Simulation summary

We ran PBEsol on ErH₆KZn (P3m1, No. 156) (remark: not the ground state) and found that its mean atomic volume is 9.9 A^3/atom.
When KLaO₆Zr₂ (I-42m, No. 121) ((001) in-plane biaxial strain of +1.2%) is calculated with r2SCAN, the a-axis lattice constant is 5.815 angstrom, the c is 8.353 angstrom, the ρ is 5.367 g/cc, the mean distance to the closest neighbouring atom is 2.208 angstrom, the minimum distance from Zr to its nearest neighbors is 2.088 angstrom and the maximum first-shell bond length around zirconium is 2.120 angstrom.
We ran WC on AsSe₃Tl₃ (R3m, No. 160) ((10-10) in-plane biaxial strain of +2%) and found that its directional harmonic mean hole mass ⟨1/m_h*⟩⁻¹ is 0.519 m_0, its strain energy E_s is 2.411 meV atom⁻¹ and its average in-plane stress (tensile positive) is 0.637 GPa.
We ran rigid-ion Morse (force field) on MgO₄SiZn (Imma, No. 74) (under uniaxial strain of -1.2% in the [010] direction) and found that its mean atomic volume is 9.5 A^3/atom.
When Ge5Sn (I-4m2) (+1.5% uniaxial strain along [001], other dimensions held) is calculated with PBEsol, the N(E) within ~0.2 eV of E_F is 0.053 states/eV per atom, the strain energy E_s is 1.605 meV atom⁻¹ and the uniaxial tensile stress (negative in compression) is 1.474 GPa.
When Hg2Mn2N (Cmmm) is calculated with PET-OMat-S (machine-learned potential), the mean atomic volume is 18.3 A^3/atom.
When GaInO₃ (R32, No. 155) is calculated with WC, the calculated band-gap energy is 1.58 eV. Measurements on GaInO3 (β-Ga2O3 type, C2/m) find a band gap of 3.3 eV (approximate).
When PbSSeSn (Amm2, No. 38) (under uniaxial strain of -3% in the [100] direction) is calculated with LDA (VWN), the calculated lowest direct band-gap energy E_dir is 0.547 eV.
When In₂MgO₆Si (P-6m2, No. 187) is calculated with MACE-MPA-0 (machine-learned potential) (remark: doubtful: it includes the strain energy of another functional's geometry), the heat of formation is -2.06 eV/atom.
We ran PET-OMat-S (machine-learned potential) on PdSiW (I4mm, No. 107) and found that its mean atomic volume is 14.5 A^3/atom.
We ran r2SCAN on Ge₂SeSn₂Te₃ (Cm, No. 8) (under uniaxial strain of -0.75% in the [001] direction) (remark: doubtful) and found that its average electron effective mass is 0.25 m_0.
When KLiNb₂O₆ (R3, No. 146) is calculated with LDA, the mean atomic volume is 12.2 A^3/atom.